1. AgScTe2 (P4/mmm), pressure: 1 GPa: DFT-PBEsol electronic DOS in a window of about ±0.2 eV centered on the Fermi energy 0.423 states/eV per atom
2. cubic perovskite lanthanum cobalt oxide, pressure: 5 GPa: r²SCAN+rVV10 electronic DOS in a window of about ±0.2 eV centered on the Fermi energy 0.804 states/eV per atom, electron spin polarization in an energy window around EF -80.76 %
3. Mn2CoNi (P4/mmm): DFT (LDA) electronic DOS in a window of about ±0.2 eV centered on the Fermi energy 0.674 states/eV per atom, electron spin polarization in an energy window around EF 46.96 %, largest single-site spin moment (m_max) 3.446 μB
4. CrMoCN (P-6m2), pressure: 4 GPa: DFT (LDA) electronic DOS in a window of about ±0.2 eV centered on the Fermi energy 0.370 states/eV per atom
5. PdCo (P-3m1): DFT-PBEsol electronic DOS in a window of about ±0.2 eV centered on the Fermi energy 0.814 states/eV per atom, average Fermi velocity 3.902 10⁵ m/s, electron spin polarization in an energy window around EF -54.66 %, largest single-site spin moment (m_max) 1.810 μB; vs experiment: PdCo (phase not stated): ordered moment = 1.97 μB (for Co, neutron diffraction)
6. rock salt neodymium monosulfide: PBEsol+U electronic DOS in a window of about ±0.2 eV centered on the Fermi energy 0.513 states/eV per atom, average Fermi velocity 7.079 10⁵ m/s, electron spin polarization in an energy window around EF 24.68 %, largest single-site spin moment (m_max) 2.943 μB
7. Nb2AsP (Imm2), +1% biaxial strain in the (001) plane: DFT-PBEsol (remark: doubtful) electronic DOS in a window of about ±0.2 eV centered on the Fermi energy 0.181 states/eV per atom
8. HfZr4CN4 (Imm2), sheared by +1.5% between the [100] and [001] axes: DFT (LDA) electronic DOS in a window of about ±0.2 eV centered on the Fermi energy 0.305 states/eV per atom
9. SnSi2CGe2 (P3m1): r²SCAN+rVV10 electronic DOS in a window of about ±0.2 eV centered on the Fermi energy 0.249 states/eV per atom
10. AuSn2 (Fm-3m), at the lattice parameters of IrSn2: DFT-PBE electronic DOS in a window of about ±0.2 eV centered on the Fermi energy 0.508 states/eV per atom, c11 174.8 GPa, c12 125.8 GPa, c44 -10.71 GPa
11. Ta2TiC3 (P-3m1): DFT (r2SCAN) (remark: doubtful: the average over energy may be far from the value at the Fermi level itself, and can even change the other way) electronic DOS in a window of about ±0.2 eV centered on the Fermi energy 0.306 states/eV per atom
12. rhombohedral elemental antimony, pressure: 4 GPa: DFT-PBEsol (remark: doubtful) electronic DOS in a window of about ±0.2 eV centered on the Fermi energy 0.113 states/eV per atom
13. BN (P-6m2): DFT-PBEsol electronic DOS in a window of about ±0.2 eV centered on the Fermi energy 0.211 states/eV per atom, average Fermi velocity 8.822 10⁵ m/s, ΔE relative to the WZ phase 2457 meV atom⁻¹
14. Fe3TeO6 (R3): DFT-PBE electronic DOS in a window of about ±0.2 eV centered on the Fermi energy 0.730 states/eV per atom, electron spin polarization in an energy window around EF -36.91 %, largest single-site spin moment (m_max) 3.654 μB
15. MnHg2Ga2 (Fmmm): DFT-PBE (remark: not the ground state) electronic DOS in a window of about ±0.2 eV centered on the Fermi energy 0.469 states/eV per atom, electron spin polarization in an energy window around EF -64.49 %, largest single-site spin moment (m_max) 1.518 μB
16. RhCuAl4 (P4/mmm), pressure: 10 GPa: DFT-PBEsol electronic DOS in a window of about ±0.2 eV centered on the Fermi energy 0.429 states/eV per atom
17. VWN2 (R-3m): DFT-PBE (remark: doubtful) electronic DOS in a window of about ±0.2 eV centered on the Fermi energy 0.788 states/eV per atom, average Fermi velocity 3.638 10⁵ m/s
18. WReSe4, free-standing 2D crystal: optB88-vdW electronic DOS in a window of about ±0.2 eV centered on the Fermi energy 0.377 states/eV per atom
19. TiSi2C2Sn (P3m1): DFT-PBEsol electronic DOS in a window of about ±0.2 eV centered on the Fermi energy 0.429 states/eV per atom, largest single-site spin moment (m_max) 0.186 μB
20. CdGa2Pb2 (Cmmm): DFT-PBE electronic DOS in a window of about ±0.2 eV centered on the Fermi energy 0.476 states/eV per atom
21. FeCo3PtNi3 (P-4m2): DFT-PBE electronic DOS in a window of about ±0.2 eV centered on the Fermi energy 1.022 states/eV per atom, electron spin polarization in an energy window around EF -67.24 %, largest single-site spin moment (m_max) 2.759 μB
22. RuCoNi2 (F-43m): DFT-PBEsol electronic DOS in a window of about ±0.2 eV centered on the Fermi energy 1.577 states/eV per atom, average Fermi velocity 1.647 10⁵ m/s, electron spin polarization in an energy window around EF 2.68 %, largest single-site spin moment (m_max) 1.701 μB
23. NaYAsBr (P4/mmm): optB88-vdW (remark: doubtful) electronic DOS in a window of about ±0.2 eV centered on the Fermi energy 0.025 states/eV per atom
24. 1T-MnTe2 (P-3m1): rev-vdW-DF2 electronic DOS in a window of about ±0.2 eV centered on the Fermi energy 0.709 states/eV per atom, average Fermi velocity 3.826 10⁵ m/s, electron spin polarization in an energy window around EF -9.84 %, largest single-site spin moment (m_max) 2.990 μB, E − E(Pa-3) -90.13 meV atom⁻¹; vs experiment: MnTe2 (pyrite, Pa-3): ordered moment = 5 μB (for Mn)